HSE06 on r2SCAN geometries run on amorphous phase of In-Ga-Zn-O with 3:1:1 cation stoichiometry, O atom (bonded to 4 In; 3.89 Å from the defect) at an O vacancy (charge +2; the missing O was bonded to 4 In; nearest metals In at 2.2 Å, In at 2.4 Å, In at 2.5 Å, In at 2.8 Å and Zn at 3.3 Å) (remark: such values missed their lab check; a learned potential made the glass; includes a lasting rearrangement of the glass) finished: quadrupole coupling C_Q of ¹⁷O = -2.79 MHz
r²SCAN run on amorphous phase of In-Ga-Zn-O with 10:1:1 cation stoichiometry, O atom (bonded to 3 In and 1 Zn; 3.05 Å from the defect) at an O vacancy with one H 2.7 Å away (charge -1; as H on metal; the missing O was bonded to 3 In; the metals nearest to the vacant site are Ga at 1.6 Å, In at 2.1 Å, In at 2.1 Å, In at 2.2 Å and In at 3.9 Å) (remark: such values missed their lab check; a learned potential made the glass; it may ionize in a larger cell; metals trap two of the electrons, and in HSE06 such forms are almost never as stable as charge +1) finished: quadrupole coupling C_Q of ¹⁷O = 2.21 MHz, field-gradient asymmetry η = 0.37
LAK on r2SCAN geometries run on a-In-Ga-O (cation ratio In:Ga = 1:5), O atom (bonded to 3 Ga at 1.84 to 1.92 Å), defect-free, quenched sample 3 (remark: such values missed their lab check; a learned potential made the glass) finished: quadrupole coupling C_Q of ¹⁷O = 6.76 MHz
r2SCAN with semicore states run on amorphous In-Ga oxide (In:Ga = 2:1), O atom (bonded to 2 In and 2 Ga at 1.84 to 2.52 Å), defect-free, quenched sample 8 (remark: such values missed their lab check; a learned potential made the glass) finished: quadrupole coupling C_Q of ¹⁷O = -3.93 MHz
r²SCAN run on a-In-Zn-O (cation ratio In:Zn = 1:2), O atom (bonded to 2 In and 2 Zn; 2.92 Å from the defect) at an O vacancy holding one H (charge +1; as H on metal; the missing O was bonded to 1 In and 3 Zn; nearest metals Zn at 1.7 Å, Zn at 2.0 Å, Zn at 2.3 Å, In at 2.8 Å and In at 3.1 Å) (remark: such values missed their lab check; a learned potential made the glass; includes a lasting rearrangement of the glass; the sign means little, as η is near 1) finished: quadrupole coupling C_Q of ¹⁷O = 2.75 MHz, field-gradient asymmetry η = 0.95
LAK on r2SCAN geometries run on amorphous phase of In-Ga-Zn-O with 1:2:1 cation stoichiometry, O atom (bonded to 2 In and 1 Ga at 1.85 to 2.09 Å), defect-free, quenched sample 5 (remark: such values missed their lab check; a learned potential made the glass) finished: quadrupole coupling C_Q of ¹⁷O = 3.90 MHz
HSE06 on r2SCAN geometries run on underdense amorphous InGaZnO4 of density 5.24 g/cm³, O atom (bonded to 2 Ga and 1 Zn; 3.87 Å from the defect) at an O vacancy with one H 4.2 Å away (charge -1; as H on metal; the missing O was bonded to 2 In and 1 Zn; the metals nearest to the vacant site are In at 1.6 Å, In at 1.8 Å, Zn at 2.2 Å, Zn at 2.6 Å and In at 3.4 Å) (remark: such values missed their lab check; a learned potential made the glass; metals trap two of the electrons, and in HSE06 such forms are almost never as stable as charge +1; the sign means little, as η is near 1) finished: quadrupole coupling C_Q of ¹⁷O = -4.07 MHz
LAK on r2SCAN geometries run on amorphous phase of In-Ga-Zn-O with 2:1:2 cation stoichiometry, O atom (bonded to 2 In and 1 Ga; 3.30 Å from the defect) at an O vacancy (charge +2; the missing O was bonded to 2 In, 1 Ga and 1 Zn; nearest metals Ga at 2.1 Å, Zn at 2.4 Å, In at 2.4 Å, In at 2.7 Å and Ga at 3.0 Å) (remark: such values missed their lab check; a learned potential made the glass; includes a lasting rearrangement of the glass) finished: quadrupole coupling C_Q of ¹⁷O = 4.23 MHz
r²SCAN run on a-In-Zn-O (cation ratio In:Zn = 1:3), O atom (bonded to 1 In and 3 Zn; 3.77 Å from the defect) at two interstitial H from a split H2 (charge 0; as one H on metal and a hydroxyl; the metals nearest to either H are Zn at 1.6 Å, Zn at 1.7 Å, Zn at 2.5 Å, Zn at 2.5 Å and In at 2.7 Å) (remark: such values missed their lab check; a learned potential made the glass; includes a lasting rearrangement of the glass) finished: quadrupole coupling C_Q of ¹⁷O = 5.40 MHz, field-gradient asymmetry η = 0.74
HSE06 on r2SCAN geometries run on a-Ga-Zn-O (cation ratio Ga:Zn = 1:1), O atom (bonded to 2 Ga and 1 Zn; 3.13 Å from the defect) at interstitial H (charge -1; as H on metal; nearest metals Zn at 1.6 Å, Zn at 1.8 Å, Ga at 2.9 Å, Zn at 3.2 Å and Zn at 3.3 Å) (remark: such values missed their lab check; a learned potential made the glass; usually not the lowest form at this charge) finished: quadrupole coupling C_Q of ¹⁷O = 6.38 MHz
r2SCAN with semicore states run on amorphous Ga2O3 (a-Ga2O3), O atom (bonded to 3 Ga at 1.86 to 1.98 Å), defect-free, quenched sample 5 (remark: such values missed their lab check; a learned potential made the glass) finished: quadrupole coupling C_Q of ¹⁷O = 5.35 MHz
r²SCAN run on amorphous In-Ga-Zn oxide (In:Ga:Zn = 1:1:4), O atom (bonded to 2 In and 2 Zn; 3.44 Å from the defect) at an O vacancy (charge +2; the missing O was bonded to 1 In and 3 Zn; nearest metals Zn at 1.8 Å, Zn at 2.0 Å, Zn at 2.2 Å, In at 2.4 Å and Ga at 3.5 Å) (remark: such values missed their lab check; a learned potential made the glass) finished: quadrupole coupling C_Q of ¹⁷O = -1.90 MHz, field-gradient asymmetry η = 0.77
r²SCAN run on a-In-Ga-O (cation ratio In:Ga = 1:1), O atom (bonded to 1 In and 2 Ga; 3.27 Å from the defect) at an O vacancy (charge +2; the missing O was bonded to 2 In and 1 Ga; nearest metals In at 2.1 Å, In at 2.7 Å, Ga at 3.0 Å, Ga at 3.0 Å and Ga at 3.2 Å) (remark: such values missed their lab check; a learned potential made the glass; includes a lasting rearrangement of the glass) finished: quadrupole coupling C_Q of ¹⁷O = 6.29 MHz, field-gradient asymmetry η = 0.32
r²SCAN run on a-In-Zn-O (cation ratio In:Zn = 1:5), O atom (of a hydroxyl; neighbours Zn at 1.97 Å (which has 4 O), Zn at 2.01 Å (4 O), Zn at 2.06 Å (4 O); H at 1.006 Å; 1.01 Å from the defect) at interstitial H (charge +1; as a hydroxyl; nearest metals Zn at 2.2 Å, Zn at 2.3 Å, Zn at 2.4 Å, Zn at 2.5 Å and Zn at 2.6 Å) (remark: such values missed their lab check; a learned potential made the glass) finished: quadrupole coupling C_Q of ¹⁷O = -3.14 MHz, field-gradient asymmetry η = 0.54
r2SCAN with semicore states run on amorphous phase of In-Ga-Zn-O with 3:2:1 cation stoichiometry, O atom (bonded to 3 In, 1 Ga and 1 Zn at 2.07 to 2.43 Å), defect-free, quenched sample 5 (remark: such values missed their lab check; a learned potential made the glass) finished: quadrupole coupling C_Q of ¹⁷O = 1.42 MHz
LAK on r2SCAN geometries run on amorphous phase of In-Ga-Zn-O with 1:1:2 cation stoichiometry, O atom (bonded to 2 Ga and 1 Zn; 2.60 Å from the defect) at interstitial H (charge +1; as a hydroxyl; nearest metals Ga at 2.5 Å, In at 2.6 Å, In at 2.7 Å, Ga at 2.9 Å and Zn at 3.0 Å) (remark: such values missed their lab check; a learned potential made the glass) finished: quadrupole coupling C_Q of ¹⁷O = 4.62 MHz
r²SCAN run on amorphous phase of In-Ga-Zn-O with 2:3:1 cation stoichiometry, O atom (bonded to 3 Ga; 2.73 Å from the defect) at an O vacancy (charge +2; the missing O was bonded to 1 In and 2 Ga; nearest metals Ga at 2.0 Å, In at 2.0 Å, Ga at 3.0 Å, Ga at 3.1 Å and Ga at 3.5 Å) (remark: such values missed their lab check; a learned potential made the glass; the sign means little, as η is near 1) finished: quadrupole coupling C_Q of ¹⁷O = 2.72 MHz, field-gradient asymmetry η = 0.96
LAK on r2SCAN geometries run on amorphous In-Ga-Zn oxide (In:Ga:Zn = 2:1:1), O atom (bonded to 1 In and 3 Zn; 3.26 Å from the defect) at interstitial H (charge -1; as a hydroxyl; nearest metals Ga at 2.2 Å, Zn at 2.3 Å, In at 2.4 Å, In at 3.0 Å and In at 3.0 Å) (remark: such values missed their lab check; a learned potential made the glass; it may ionize in a larger cell; metals trap two of the electrons, and in HSE06 such forms are almost never as stable as charge +1) finished: quadrupole coupling C_Q of ¹⁷O = 1.51 MHz
r²SCAN run on amorphous phase of In-Ga-Zn-O with 1:4:1 cation stoichiometry, O atom (of a hydroxyl; neighbours Ga at 1.91 Å (which has 4 O), Ga at 1.98 Å (4 O); H at 0.988 Å; 0.99 Å from the defect) at interstitial H (charge -1; as a hydroxyl; nearest metals Ga at 2.5 Å, Ga at 2.5 Å, Ga at 2.7 Å, Ga at 2.9 Å and Zn at 2.9 Å) (remark: such values missed their lab check; a learned potential made the glass; metals trap two of the electrons, and in HSE06 such forms are almost never as stable as charge +1; includes a lasting rearrangement of the glass) finished: quadrupole coupling C_Q of ¹⁷O = 7.16 MHz, field-gradient asymmetry η = 0.53
r2SCAN with semicore states run on a-Ga-Zn-O (cation ratio Ga:Zn = 1:5), O atom (bonded to 4 Zn at 1.87 to 2.08 Å), defect-free, quenched sample 4 (remark: such values missed their lab check; a learned potential made the glass; the sign means little, as η is near 1) finished: quadrupole coupling C_Q of ¹⁷O = -2.27 MHz
HSE06 on r2SCAN geometries run on a-Ga-Zn-O (cation ratio Ga:Zn = 5:1), O atom (bonded to 3 Ga; 2.82 Å from the defect) at an O vacancy with one H 2.4 Å away (charge -1; as H on metal; the missing O was bonded to 3 Ga; the metals nearest to the vacant site are Ga at 1.5 Å, Ga at 1.7 Å, Ga at 2.1 Å, Ga at 3.1 Å and Zn at 3.4 Å) (remark: such values missed their lab check; a learned potential made the glass; metals trap two of the electrons) finished: quadrupole coupling C_Q of ¹⁷O = 5.42 MHz
LAK on r2SCAN geometries run on a-In-Ga-O (cation ratio In:Ga = 1:2), O atom (bonded to 1 In and 2 Ga; 2.44 Å from the defect) at an O vacancy (charge 0; the missing O was bonded to 3 Ga; nearest metals Ga at 1.5 Å, In at 2.2 Å, Ga at 2.8 Å, Ga at 2.9 Å and Ga at 3.4 Å) (remark: such values missed their lab check; a learned potential made the glass) finished: quadrupole coupling C_Q of ¹⁷O = -5.75 MHz
HSE06 on r2SCAN geometries run on amorphous In2O3, O atom (bonded to 3 In; 3.67 Å from the defect) at an O vacancy with one H 2.5 Å away (charge -1; as H on metal; the missing O was bonded to 3 In; the metals nearest to the vacant site are In at 1.7 Å, In at 2.0 Å, In at 2.5 Å, In at 3.3 Å and In at 4.0 Å) (remark: such values missed their lab check; a learned potential made the glass; it may ionize in a larger cell; metals trap two of the electrons, and in HSE06 such forms are almost never as stable as charge +1) finished: quadrupole coupling C_Q of ¹⁷O = 3.91 MHz
r²SCAN run on amorphous phase of In-Ga-Zn-O with 1:3:2 cation stoichiometry, O atom (bonded to 2 Ga and 1 Zn; 3.36 Å from the defect) at interstitial H (charge +1; as a hydroxyl; nearest metals Ga at 2.3 Å, Zn at 2.4 Å, Zn at 2.5 Å, Zn at 2.7 Å and Ga at 2.9 Å) (remark: such values missed their lab check; a learned potential made the glass; includes a lasting rearrangement of the glass) finished: quadrupole coupling C_Q of ¹⁷O = 4.10 MHz, field-gradient asymmetry η = 0.70